Simulation summary

compound  space group  system  theory  remark  result
Ti at the Σ9 (114)[1-10] symmetric tilt grain boundary in fcc Cu  -  one solute atom per 1.08 nm²  RPBE  the same calculation in r2SCAN missed its lab check  minimum segregation energy over all sites, relative to a substitutional site in bulk Cu (negative if bound) -0.33 eV
antipolar o-Hf0.5Zr0.5O2 (Pbca) with 3.12% Ca cation substitution compensated by 1.56% vacancies on the O sublattice  -  clamped to the polar phase's (001) plane at +3% biaxial strain, in its own lowest orientation, one quasi-random Zr16Hf15CaO63 cell  r²SCAN+rVV10  not checked against measurements  pseudocubic lattice parameter, shortest axis 4.905 Å; intermediate pseudo-cubic cell parameter 5.196 Å; maximum pseudocubic lattice parameter 5.411 Å
the gas-phase ion-pair formation e⁻ + iPrOH → (CH3)2COH⁺ + H⁻ + e⁻  -  parent molecule: isopropanol  ωB97M-V//ωB97X-D3(BJ)  not checked against measurements  0 K thermochemical limit for the reaction 9.22 eV
gas-phase dissociative ionization e⁻ + ZnH(OtBu) → ZnH + OtBu⁺ (rearranged) + 2 e⁻  -  -  B2GP-PLYP-D3(BJ)//ωB97X-D3(BJ)  not checked against measurements  0 K thermochemical limit for the reaction 9.72 eV
free-standing 2H-WS2 monolayer with Zr at the W site  -  -  r²SCAN+rVV10  -  equilibrium charge state at midgap -1 e
α-cristobalite SiO2(101) with 4.9 single silanols per nm²  -  reacted atomic S (turned into HOS (with OH from the slab, on Si)), coverage 0.61 per nm²  r²SCAN on r²SCAN+rVV10 geometries  other products may be lower  ΔE_vac relative to the adsorbate-free surface 0.10 eV
dissociative electron attachment to gas-phase CdH2 yielding H⁻ and CdH  -  -  CCSD(T)//ωB97X-D3(BJ)  not checked against measurements  0 K thermochemical limit for the reaction 2.30 eV
clean InP (110) facet  -  reaction Al (adatom) + In (top layer) → Al (top layer) + In (adatom) (an adatom's exchange into the top layer), 1.47 nm² cell  r²SCAN+rVV10  -  ZPE correction to the barrier -0.01 eV; ZPE contribution to the reaction energy ΔE 0.00 eV
V_O defect in amorphous In-Ga-Zn oxide, In/Ga/Zn = 5/1/6  -  -  r2SCAN  a learned potential made the glass; not checked against measurements; the RPA puts such levels lower in energy; some of its traps are shallow in r2SCAN, and may ionise in a larger cell  sample-to-sample standard deviation of the +2/0 charge-state transition level, between the ground-state sites of each charge 0.10 eV
Hf  P63/mmc  Co_i diffusion  PBEsol on r²SCAN geometries  the same calculation in r2SCAN missed its lab check; a lower path may be missing  highest transition-state energy, with the substitutional dopant as the zero of energy 0.52 eV
NiAs-type CuSn  P63/mmc  r2SCAN structure  r²SCAN + Boltzmann transport with a constant relaxation time  this method missed its lab check on Hall coefficients for a constant mean free path  weak-field ordinary Hall coefficient at 295 K with the magnetic field along the a axis -0.273 ×10⁻¹⁰ m³/C; low-field ordinary RH (295 K, H ∥ c) -0.627 ×10⁻¹⁰ m³/C; ordinary RH at 295 K (low-field limit, directional average, negative if electron-like) -0.391 ×10⁻¹⁰ m³/C
β-Si3N4  P63/m  N_Si, charge +2, spin 1/2, about Cs symmetry, nucleus: Si with 4 N at 1.73 to 1.75 Å, 3.35 Å from the atom with the most spin, mean of 2 alike  r²SCAN on HSE06 geometries  -  Voronoi spin population of the atom 0.000 electrons
free-standing (110) slab of monoclinic (P21/c) ZrO2 with 8 cation layers  -  at -3% biaxial strain, bare  r²SCAN+rVV10  not checked against measurements  effective coordination number in cation layer 1 from the surface, averaged over both faces 5.4; effective coordination number in cation layer 2 from the surface, averaged over both faces 6.6; effective coordination number in cation layer 3 from the surface, averaged over both faces 6.8; effective coordination number in cation layer 4 from the surface, averaged over both faces 6.7
wurtzite GaN alloyed with B at 16.7% of the cation sites  -  (0001) film at +2% biaxial strain, one quasi-random Ga40B8N48 cell, uniform polarization reversal through the layered hexagonal structure  LDA  the same calculation in r2SCAN+rVV10 missed its lab check; real films switch at far lower fields  intrinsic coercive field from max. dE/dP along the path, forward switching 39.2 MV/cm; intrinsic coercive field from the maximum slope of the switching path, backward 37.3 MV/cm
Ti3AlC(001)/monoclinic HfO2(001)/Ti3AlC(001)  -  Al atom (bonded to 8 Ti at 2.65 to 2.84 Å; in the electrode's outer plane) in a stack  PBEsol ΔSCF on r²SCAN geometries  atoms' shifts narrowly missed their lab check; one small model of the interface; the stack's own moments are left out  Al 2p BE (vs. EF, calibrated to one measured line) 71.95 eV
wurtzite-structure GaN containing 4.17 at.% strontium and 4.17 at.% silicon relative to total cations  -  stress-free, one quasi-random Ga44Sr2Si2N48 cell, single domain  r²SCAN+rVV10  this method missed its lab check  piezoelectric strain constant d33 2.9 pm/V; piezoelectric strain constant d31 -1.5 pm/V; piezoelectric strain constant d15 -3.8 pm/V; substrate-clamped piezoelectric response d33,f along c 2.06 pm/V
NiH⁺ formation from gas-phase NiHF (e⁻ + NiHF → NiH⁺ + F + 2e⁻)  -  -  PBE0-D3(BJ)//ωB97X-D3(BJ)  not checked against measurements  0 K thermochemical limit for the reaction 12.77 eV
pair of neutral Fe and Pt atoms in vacuum  -  lowest electronic state found, relative to the separate atoms  scalar-relativistic Hartree-Fock  not checked against measurements; lacks spin-orbit coupling, which matters here  pair potential V(r) at r = 1 Å 150.6 eV; pair potential V(r) at r = 1.1 Å 94.41 eV; pair potential V(r) at r = 1.2 Å 60.94 eV; pair potential V(r) at r = 1.3 Å 40.34 eV; pair potential V(r) at r = 1.4 Å 26.46 eV; pair potential V(r) at r = 1.5 Å 17.44 eV
reaction in which H2O2 oxidises the Ge–Ge bond of the germanium model fragment GeH2(OH)-GeH3 in an aqueous medium  -  3 further explicit waters, etchant at 1 mol/L, multistep oxidation  PBE0-D3(BJ)/SMD//B3LYP-D4  this method missed its lab check; ωB97M-V's barriers for Ge and SiGe are far above those from measured etch rates  effective activation Gibbs energy at 25 °C (maximum rise above the lowest preceding minimum, reactants included) 137.7 kJ mol⁻¹; lg(k/s⁻¹) per bond from Eyring theory at 25 °C and c(etchant) = 1 mol/L -11.3
stack of HfO2/SiO2 on Si0.5Ge0.5(001) strained to Si  -  interface 1, the upper (001) face of Si0.5Ge0.5 against SiO2  r2SCAN  one small model of the interface; the alloy is an ordered stand-in; the same calculation in HSE06 missed its lab check  valence band offset, E_VBM(Si0.5Ge0.5) − E_VBM(a-SiO2) 3.86 eV; conduction band offset (CBO) of amorphous SiO2 relative to Si0.5Ge0.5, positive if the amorphous SiO2 CBM is higher 2.08 eV
adatom on Mo(110)  -  added Mo atom (originally bonded to 4 Mo) carrying 5 CO, 1.75 nm² cell  r²SCAN+rVV10  a ligand lies nearer to the terrace than to the adatom; a state may be metastable  Mo Bader charge 1.38 e; total Bader charge on the ligands -4.70 e; Δz(Mo), outward positive 0.27 Å; number of surface bonds retained by the Mo atom 0.0
bare a-HfO2  -  reaction MoCl5 → MoCl4* + Cl* at a full inhibitor layer of butanethiol (bound by BuSH → C4H9S* + H*; 0.8 per nm²), 1.19 nm² cell  optB88-vdW//r²SCAN+rVV10  not checked against measurements; from a constrained structure, not a true saddle; its electronic state is in doubt; one patch of a glass that a learned potential made  ΔETS (vs. separated reactants) -1.89 eV; transition-state energy relative to the adsorbed state 0.66 eV
a shorted capacitor of wurtzite AlN (0001) between SrO-ended SrNbO3(001) electrodes  -  8 cation planes thick, cubic perovskite SrNbO3 strained to fit the film, abrupt single-domain model  spin-polarized r²SCAN+rVV10 on geometries relaxed without spin  the same calculation in r2SCAN+rVV10 missed its lab check; the electrode is strained by up to 5.7%; an electrode reconstructed; sensitive to spin; includes any change in the interface's bonding  Φn(P away from electrode) − Φn(P toward electrode) 3.37 eV
single interstitial Zn atom in a-InGaZnO4  -  charge +2, mean over cells  r2SCAN  a learned potential made the glass  Bader charge of Zn at the migration saddle point 1.28 e; total magnetic moment at the transition state of migration 0 μB; distance from Zn to its nearest atom at the transition state of migration 1.87 Å; elastic strain energy of the glass network at the migration transition state 3.44 eV
an isolated pair of neutral Cs and La atoms  -  lowest electronic state found, head-on collision, by centre-of-mass energy  scalar-relativistic CCSD(T)  not checked against measurements  minimum approach distance at an energy of 3 eV 2.417 Å; minimum approach distance at an energy of 10 eV 2.087 Å; minimum approach distance at an energy of 30 eV 1.754 Å; minimum approach distance at an energy of 100 eV 1.386 Å; minimum approach distance at an energy of 300 eV 1.047 Å
amorphous InGaZnO4 quenched at 270 K/ps  -  O atom (bonded to 1 In, 1 Ga and 2 Zn at 1.84 to 2.16 Å), defect-free, quenched sample 5  r2SCAN  such values missed their lab check; a learned potential made the glass  ¹⁷O NMR quadrupolar coupling parameter C_Q -2.60 MHz; ηQ 0.46
conversion of Al(CH3CH(CH2)CH3)2* and RhCl(CO)2* into Al(CH3CH(CH2)CH3)2Cl* and Rh(CO)2* on aluminum/rhodium-terminated RhAl(110)  -  -  harmonic transition-state theory on RPBE//rev-vdW-DF2  an adsorbate has partly split  log10 of the reverse reaction rate per site in s⁻¹ at unit coverages and 300 °C 2.5
amorphous 2:2:1 indium-gallium-zinc oxide  -  O atom (bonded to 2 In and 1 Ga; 3.25 Å from the defect) at interstitial H (charge -1; as a hydroxyl; nearest metals Ga at 2.4 Å, In at 2.6 Å, In at 2.7 Å, In at 3.2 Å and In at 3.2 Å)  HSE06 on r²SCAN geometries  such values missed their lab check; a learned potential made the glass; metals trap two of the electrons, and in HSE06 such forms are almost never as stable as charge +1; includes a lasting rearrangement of the glass  ¹⁷O NMR quadrupolar coupling parameter C_Q 3.83 MHz
reaction N2* → 2 N* on Si-terminated MnP-type RhSi(011) (axes b < a < c)  -  -  harmonic transition-state theory on rev-vdW-DF2  this method missed its lab check on barriers; a much lower path may exist  log10 of the forward rate coefficient in s⁻¹ at 200 °C -22.2; log10 of the forward rate coefficient in s⁻¹ at 300 °C -16.8; log10 of the forward rate coefficient in s⁻¹ at 400 °C -12.9; log10 of the reverse reaction rate per site in s⁻¹ at unit coverages and 300 °C -0.5; common logarithm of the reaction probability per molecule striking the surface from the gas at 300 °C -29.0
adatom of carbon on the (110)-oriented tantalum surface  -  1.6 C atoms/nm², most stable site  rev-vdW-DF2  this method missed its lab check on pure metals  chemisorption energy of C for μ_C = E(CH4) − 2 E(H2) (gas-phase references, negative if exothermic) 0.07 eV
reaction of HCl with the hafnium silicate model compound Hf(OH)3-OSi(OH)3 to break the Hf–O bond under aqueous conditions  -  3 further explicit waters, etchant at 1 mol/L, its parts already together, a path on which the metal first binds the new group  ωB97M-V/SMD//B3LYP-D4  this method missed its lab check; rough, as its top isn't a saddle; the metal has fewer neighbors than in many solids, so may react far more easily than its film; the metal may hold too few waters; ωB97M-V's barriers on metals are below measured ones; forms with a further bridge, which can be much lower, were left out  gas-phase electronic term ΔE‡_gas of the Gibbs energy of activation at 25 °C -5.4 kJ mol⁻¹; solvation contribution to the Gibbs free energy of activation (implicit solvent, 25 °C) 75.4 kJ mol⁻¹; ΔZPE term of the free-energy barrier ΔG‡ at 25 °C 0.8 kJ mol⁻¹; ΔH‡_thermal (25 °C, excl. ZPE) -5.4 kJ mol⁻¹; entropy correction (-TΔS) to the Gibbs activation energy at 25 °C 9.8 kJ mol⁻¹
5L WSe2 (AbA BcB AbA BaB AbA)  -  sites lettered from the bottom, anions in capitals  r²SCAN+rVV10  not checked against measurements  average electrostatic potential at the atoms of layer 5 relative to those of layer 4 (layers numbered from the bottom) -7.2 mV; electron transfer into layer 5 from the underlying layer 4 0.10 ×10¹² cm⁻²